monoclinic Ag5AuSe4 (No. 12) by r2SCAN meta-GGA -> interband imaginary permittivity ε″ at 0.5 eV 15, interband imaginary permittivity ε″ at 0.75 eV 24, interband imaginary permittivity ε″ at 1 eV 23, interband imaginary permittivity ε″ at 1.25 eV 21, interband imaginary permittivity ε″ at 1.5 eV 13, interband imaginary permittivity ε″ at 2 eV 8.8
monoclinic Tl2Cu2US4 (No. 12) by r2SCAN meta-GGA -> volume 22.8 Å³ per atom
Sc2RhGa (P4/mmm) by r2SCAN meta-GGA -> Sc 3d orbital occupancy per atom 1.8, centroid of the occupied Sc 3d PDOS (E_F = 0) -2.19 eV, Rh 4d orbital occupancy per atom 8.4, centroid of the occupied Rh 4d PDOS (E_F = 0) -2.67 eV, Ga 4s orbital occupancy per atom 1.2, centroid of the occupied Ga 4s PDOS (E_F = 0) -6.81 eV
tetragonal Ba2MgAu4Sb3 (No. 115) by r2SCAN+rVV10 -> L* (CIELAB colour) 77, a* -1, CIELAB yellow-blue coordinate b* 2, CIELAB chroma C* 3
FePd6Cu2 (C2/m) by r2SCAN meta-GGA -> magnetic moment per atom 0.55 μ_B/atom
orthorhombic Co4Ir5 (No. 71) by r2SCAN meta-GGA -> cobalt 3d density of states at the Fermi energy per eV per cobalt atom 1.16, iridium 5d density of states at the Fermi energy per eV per iridium atom 0.81
BaCaGaGe (Amm2) by r2SCAN meta-GGA -> formation energy from the elements -0.62 eV atom⁻¹
tetragonal Mn3Pd12Pt (No. 123) by r2SCAN meta-GGA -> DOS at the Fermi level (SOC included) 0.89 per eV per atom
CaCuTi(PO4)3 (R3c) by r2SCAN meta-GGA -> hole effective mass m_h* in the (001) plane 1.7 m₀, hole mass parallel to the c-axis 7.5 m₀
Hf2RuZn (P4/mmm) by r2SCAN meta-GGA -> formation energy from the elements -0.52 eV atom⁻¹
monoclinic Sr2Si2Se5 (No. 14) by r2SCAN+rVV10 -> theoretical E_g 2.35 eV
rhombohedral MgGa12Al7 (No. 148) by r2SCAN meta-GGA -> formation energy from the elements 0.10 eV atom⁻¹
monoclinic Ca4Ni3C4N (No. 12) by r2SCAN meta-GGA -> magnetic moment per atom 0.00 μ_B/atom
monoclinic Ag7Au5 (No. 12) by r2SCAN meta-GGA -> silver 4d density of states at the Fermi energy per eV per silver atom 0.042, gold 5d density of states at the Fermi energy per eV per gold atom 0.069
RbKGeI4 (I4mm) by r2SCAN + SOC -> valence-band spin splitting 0.00 meV, k-linear spin-splitting coefficient of the valence band 0.17 eV Å, conduction-electron spin splitting 0.00 meV, spin-splitting coefficient α_CB 0.10 eV Å
monoclinic K4Na2Si6O15 (No. 15) by r2SCAN meta-GGA -> formation energy from the elements -2.74 eV atom⁻¹